Q: What does r²SCAN give for Nb3VB7 (space group Cmcm, orthorhombic)?
A: The occupation n_4d per Nb atom is 4.1, the occupied Nb 4d band centre relative to EF is -4.01 eV, the occupation n_3d per V atom is 4.0, the occupied V 3d band centre relative to EF is -3.30 eV, the occupation n_2p per B atom is 2.5 and the occupied B 2p band centre relative to EF is -5.77 eV.

Task: estimate the r2SCAN+rVV10 result for Tl3UTe4 (space group P2/c, monoclinic).
Answer: occupation n_5s per Te atom 1.7, occupied Te 5s band centre relative to the VBM -10.51 eV, occupation n_5p per Te atom 4.2 and occupied Te 5p band centre relative to the VBM -1.94 eV

Task: estimate the r²SCAN result for Fe4IrGa (space group P4/mmm).
Answer: occupation n_4p per Ga atom 2.7 and occupied Ga 4p band centre relative to EF -4.20 eV

Task: estimate the r2SCAN+rVV10 result for CoTh2Br2 (space group C2/m, monoclinic).
Answer: occupation n_4p per Br atom 5.3 and occupied Br 4p band centre relative to EF -4.58 eV

Q: What does r2SCAN+rVV10 give for C22H17N (space group C2)?
A: The occupation n_2p per C atom is 2.9, the occupied C 2p band centre relative to the VBM is -5.15 eV, the occupation n_1s per H atom is 0.7, the occupied H 1s band centre relative to the VBM is -6.37 eV, the occupation n_2p per N atom is 3.2 and the occupied N 2p band centre relative to the VBM is -6.33 eV.

Q: What does r²SCAN give for Nb3Mn2Ru (space group P4/mmm)?
A: The occupation n_4d per Nb atom is 4.2, the occupied Nb 4d band centre relative to EF is -3.22 eV, the occupation n_3d per Mn atom is 5.9, the occupied Mn 3d band centre relative to EF is -2.24 eV, the occupation n_4d per Ru atom is 7.3 and the occupied Ru 4d band centre relative to EF is -3.54 eV.

Task: estimate the r²SCAN result for Ho2Ni2In (space group P4/mbm, tetragonal).
Answer: occupation n_5d per Ho atom 2.2, occupied Ho 5d band centre relative to EF -2.27 eV, occupation n_3d per Ni atom 8.9, occupied Ni 3d band centre relative to EF -1.77 eV, occupation n_5s per In atom 1.1 and occupied In 5s band centre relative to EF -6.02 eV

Task: estimate the r2SCAN+rVV10 result for PbUS3 (space group Pnma).
Answer: occupation n_3p per S atom 4.5 and occupied S 3p band centre relative to EF -3.27 eV

Q: What does r2SCAN+rVV10 give for BaYAgTe3 (space group P21/m, monoclinic)?
A: The occupation n_4d per Ag atom is 9.9, the occupied Ag 4d band centre relative to the VBM is -4.19 eV, the occupation n_5p per Ba atom is 6.0, the occupied Ba 5p band centre relative to the VBM is -13.48 eV, the occupation n_4d per Y atom is 1.9 and the occupation n_5s per Te atom is 1.8.

Task: estimate the r²SCAN result for Sc6PdIn2 (space group P-62m, hexagonal).
Answer: occupation n_3d per Sc atom 1.8, occupied Sc 3d band centre relative to EF -1.30 eV, occupation n_4d per Pd atom 9.2, occupied Pd 4d band centre relative to EF -3.85 eV, occupation n_5s per In atom 1.3 and occupied In 5s band centre relative to EF -5.76 eV

Q: What does r²SCAN give for Rh2ZnGa (space group Pmma, orthorhombic)?
A: The occupation n_4p per Ga atom is 2.2 and the occupied Ga 4p band centre relative to EF is -4.21 eV.

Task: estimate the r²SCAN result for Sc4InGaC2 (space group P-6m2).
Answer: occupation n_3d per Sc atom 1.7, occupation n_5s per In atom 1.3, occupied In 5s band centre relative to EF -4.80 eV, occupation n_5p per In atom 2.3, occupied In 5p band centre relative to EF -1.90 eV and occupation n_4s per Ga atom 1.4

Q: What does r²SCAN give for PbHBrF2 (space group P21/m, monoclinic)?
A: The occupation n_4p per Br atom is 5.4, the occupied Br 4p band centre relative to the VBM is -1.24 eV, the occupation n_2p per F atom is 5.6 and the occupied F 2p band centre relative to the VBM is -3.99 eV.

Q: What does r²SCAN give for TiNbSnC (space group P-3m1, trigonal)?
A: The occupation n_5p per Sn atom is 2.8, the occupied Sn 5p band centre relative to EF is -3.66 eV, the occupation n_2p per C atom is 3.3 and the occupied C 2p band centre relative to EF is -4.20 eV.

Q: What does r2SCAN+rVV10 give for C12H8AgN3O3S (space group P-1, triclinic)?
A: The occupation n_4d per Ag atom is 9.8, the occupied Ag 4d band centre relative to the VBM is -1.82 eV, the occupation n_2p per C atom is 2.7, the occupied C 2p band centre relative to the VBM is -5.41 eV, the occupation n_2p per O atom is 4.5 and the occupied O 2p band centre relative to the VBM is -3.57 eV.

Task: estimate the r2SCAN+rVV10 result for BiPdTe (space group Pmn21).
Answer: occupation n_5s per Te atom 1.8, occupied Te 5s band centre relative to EF -11.73 eV, occupation n_5p per Te atom 4.2 and occupied Te 5p band centre relative to EF -3.42 eV

Task: estimate the r2SCAN+U result for Fe2(SeO3)3·H2O (space group P21/c, monoclinic).
Answer: occupation n_2p per O atom 5.0 and occupied O 2p band centre relative to the VBM -2.91 eV

Q: What does r²SCAN give for Mg8GaAl2 (space group Immm, orthorhombic)?
A: The occupation n_4s per Ga atom is 1.6, the occupied Ga 4s band centre relative to EF is -6.58 eV, the occupation n_4p per Ga atom is 3.9, the occupied Ga 4p band centre relative to EF is -2.53 eV, the occupation n_3p per Al atom is 3.8 and the occupied Al 3p band centre relative to EF is -2.53 eV.

Q: What does r2SCAN+U give for Ag2Cu2AsO6 (space group C2/m, monoclinic)?
A: The occupation n_4p per As atom is 1.1, the occupied As 4p band centre relative to EF is -6.19 eV, the occupation n_2p per O atom is 5.0 and the occupied O 2p band centre relative to EF is -3.73 eV.

Task: estimate the r²SCAN result for LuP3O9 (space group Cc, monoclinic).
Answer: occupation n_2p per O atom 5.0 and occupied O 2p band centre relative to the VBM -2.89 eV

Task: estimate the r²SCAN result for ScRuGa (space group P-62m, hexagonal).
Answer: occupation n_3d per Sc atom 1.8, occupied Sc 3d band centre relative to EF -2.14 eV, occupation n_4d per Ru atom 7.6, occupied Ru 4d band centre relative to EF -2.07 eV, occupation n_4s per Ga atom 1.2 and occupied Ga 4s band centre relative to EF -6.84 eV

Q: What does r²SCAN give for Zr2Zn3Ga3 (space group Pmmm)?
A: The occupation n_4p per Ga atom is 2.5 and the occupied Ga 4p band centre relative to EF is -3.42 eV.

Q: What does r2SCAN+rVV10 give for C13H17FO3S (space group P21, monoclinic)?
A: The occupation n_2p per C atom is 2.9, the occupied C 2p band centre relative to the VBM is -4.01 eV, the occupation n_1s per H atom is 0.7, the occupied H 1s band centre relative to the VBM is -4.38 eV, the occupation n_2p per O atom is 4.7 and the occupied O 2p band centre relative to the VBM is -3.34 eV.

Q: What does r2SCAN+rVV10 give for Rb2LiSrCl5 (space group Cmc21, orthorhombic)?
A: The occupation n_4p per Rb atom is 6.0, the occupied Rb 4p band centre relative to the VBM is -8.20 eV, the occupation n_3p per Cl atom is 5.8 and the occupied Cl 3p band centre relative to the VBM is -0.95 eV.